First-principles data

ordered Hf0.5Zr0.5O2 in #7, C_O center, on the O site with 2 Hf + 2 Zr neighbours at a mean 2.19 Å, net spin 1 μB at charge -1 and 0 μB at charge -2 by HSE06 (remark: one charge is never the lowest (negative U)) → (2-/-) level relative to the valence band maximum 2.92 eV, (2-/-) level's depth below the conduction band minimum 2.70 eV
cubic lanthanum sesquioxide in #206, Si_O center by G0W0 from r2SCAN + r2SCAN relaxation energies (remark: r2SCAN misplaces the host's 4f levels; an unsure finite-size correction; the host's gap may be too narrow; the carriers probably lie mostly on the host's atoms; not converged with the cell's size; not checked against measurements) → (5+/6+) level relative to the valence band maximum 2.63 eV, (3+/4+) level relative to the valence band maximum 3.42 eV
silicon carbodiimide nitride (Si2CN4) in #41, K_Si center by G0W0 from r2SCAN + r2SCAN relaxation energies (remark: an unsure finite-size correction; the host's gap may be too narrow; not converged with the cell's size; not checked against measurements) → (3-/2-) level relative to the valence band maximum 3.09 eV
orthorhombic diantimony trisulfide, Zn_Sb center, on the 4c site with 6 S neighbours at a mean 2.84 Å by r2SCAN+rVV10 with HSE06 band edges (remark: this method missed its lab check) → (-/+) level relative to the valence band maximum 0.58 eV, (-/+) level's depth below the conduction band minimum 1.25 eV
monoclinic hafnium(IV) oxide in #14, (V_O + V_O) complex, on the O site with 3 Hf neighbours at a mean 2.08 Å and the O site with 3 Hf neighbours at a mean 2.08 Å, net spin 1 μB at charge +3 and 0 μB at charge +2 by r2SCAN (remark: the pair isn't bound at some charges; this method missed its lab check) → (2+/3+) level relative to the valence band maximum 2.53 eV, (2+/3+) level's depth below the conduction band minimum 2.05 eV
wurtzite aluminium nitride in #186, (V_N + Sc_Al) complex, in its lowest form at each charge by HSE06 (remark: not checked against measurements) → (-/0) level relative to the valence band maximum 4.23 eV, pressure dependence of the (0/-1) level above E_V, d(E_T − E_V)/dP 9 meV/GPa, pressure coefficient of the (0/-1) transition level relative to the conduction band, as depth below the CBM 35 meV/GPa
ferroelectric lithium metatantalate, Rh_Li center by r2SCAN with HSE06 band edges (remark: less sure for a partly filled d or f shell; an unsure finite-size correction; the carriers may be the host's own; a charge may not be stable; the host's gap is unsure) → (4+/5+) level relative to the valence band maximum 0.88 eV, (4+/5+) level's depth below the conduction band minimum 4.55 eV
cristobalite-like germanium(IV) selenide in #122, Ca_Ge center by G0W0 from r2SCAN + r2SCAN+rVV10 relaxation energies (remark: not converged with the cell's size; not checked against measurements) → (2-/0) level relative to the valence band maximum 1.35 eV
wurtzite gallium mononitride, (V_Ga + Sc_Ga) complex, in its lowest form at each charge by HSE06 (remark: the spin is unsure; not checked against measurements) → (-/0) level relative to the valence band maximum 1.33 eV, pressure dependence of the (0/-1) level above E_V, d(E_T − E_V)/dP -4 meV/GPa, pressure coefficient of the (0/-1) transition level relative to the conduction band, as depth below the CBM 42 meV/GPa
ordered Ga0.875Al0.125As in #216, Hf_Ga center, an ordered alloy, on the 24g site with 4 As neighbours at a mean 2.46 Å by HSE06 (remark: spin-orbit coupling matters here, and is left out; less sure for a partly filled d or f shell; this method missed its lab check) → (0/+) level relative to the valence band maximum 1.32 eV, (0/+) level's depth below the conduction band minimum 0.17 eV
diamond cubic elemental silicon in #227, (Se_Si + S_Si) complex, net spin 1 μB at charge +1 and 0 μB at charge 0 by r2SCAN (remark: depends on the cell's size; this method missed its lab check) → (0/+) level relative to the valence band maximum 0.67 eV, (0/+) level's depth below the conduction band minimum 0.10 eV
Al4Sb3As in P-43m, Cl on As's site, an ordered alloy by r2SCAN+rVV10 with HSE06 band edges (remark: spin-orbit coupling matters here, and is left out) → (0/2+) level relative to the valence band maximum 0.83 eV, (0/2+) level's depth below the conduction band minimum 0.59 eV
magnesium aluminium oxide spinel, P_Al center by HSE06 (remark: the host's gap may be too narrow) → (0/2+) level relative to the valence band maximum 4.68 eV, (0/2+) level's depth below the conduction band minimum 2.51 eV
YAG (yttrium aluminium garnet) in #230, Pd_Al center, on the 16a site with 6 O neighbours at a mean 1.92 Å by DD-RSH-CAM (remark: less sure for a partly filled d or f shell; the host's gap may be too wide) → (3-/2-) level relative to the valence band maximum 7.26 eV, (3-/2-) level's depth below the conduction band minimum 0.82 eV
ZrSiO4 in I41/amd, Nb on Zr's site by HSE06 (remark: less sure for a partly filled d or f shell; the host's gap may be too narrow; this method missed its lab check) → (0/+) level relative to the valence band maximum 3.76 eV, (0/+) level's depth below the conduction band minimum 2.70 eV
ordered In0.5Al0.5P in #115, Ce_Al center by G0W0 from r2SCAN + r2SCAN relaxation energies (remark: less sure for a partly filled d or f shell; a doubtful quasiparticle; not converged with the cell's size; not checked against measurements) → (0/+) level relative to the valence band maximum 0.47 eV